Q: What does PET-OMAD-S (machine-learned potential) give for TaW₄CN₄ [P-6m2, no. 187] (+3% biaxial strain in the (0001) plane, other dimensions held)?
A: The ΔE vs. the undeformed cell is 41.72 meV/atom and the average in-plane normal stress (+ tensile, − compressive) is 20.42 GPa.

Q: What does SevenNet-0 (machine-learned potential) give for Pt₂Ni₂SiGe₃ [Pm, no. 6] (+3% biaxial strain in the (010) plane, other dimensions held)?
A: The ΔE vs. the undeformed cell is 19.55 meV/atom and the average in-plane normal stress (+ tensile, − compressive) is 5.069 GPa.

Task: estimate the PET-OMat-S (machine-learned potential) result for strontium orthoplumbate (Sr₂PbO₄) [Pbam, no. 55] (-1.5% uniaxial strain along [100]).
Answer: ΔE vs. the undeformed cell 1.512 meV/atom and uniaxial normal stress (compression negative) -2.018 GPa

Task: estimate the MACE-MPA-0+D3(BJ) (machine-learned potential) result for RbKCu2O4 [Amm2] (+0.8% biaxial strain in the (001) plane) (remark: doubtful: it relaxed to a cell whose proportions differ from the given one's by over 8%).
Answer: ΔE vs. the undeformed cell 0.666 meV/atom and average in-plane normal stress (+ tensile, − compressive) 0.733 GPa

Q: What does rev-vdW-DF2 give for ordered Hg₀.₅Zn₀.₅Te [R3m, no. 160] (+1% biaxial strain in the (0001) plane)?
A: The ΔE vs. the undeformed cell is 1.691 meV/atom and the average in-plane normal stress (+ tensile, − compressive) is 0.715 GPa.

Q: What does DFT (PBE) give for InGaPAs [R3m, no. 160] (-0.5% biaxial strain in the (0001) plane)?
A: The ΔE vs. the undeformed cell is 0.578 meV/atom and the average in-plane normal stress (+ tensile, − compressive) is -0.674 GPa.

Q: What does PET-MAD-S 1.6+D3(BJ) (machine-learned potential) give for Ba3BPO3 [P63/mmc] (-1% biaxial strain in the (0001) plane)?
A: The ΔE vs. the undeformed cell is 1.837 meV/atom and the average in-plane normal stress (+ tensile, − compressive) is -1.379 GPa.

Task: estimate the PET-OMat-S (machine-learned potential) result for NiFe [C2/m] (-0.75% biaxial strain in the (100) plane).
Answer: ΔE vs. the undeformed cell 1.491 meV/atom and average in-plane normal stress (+ tensile, − compressive) -2.818 GPa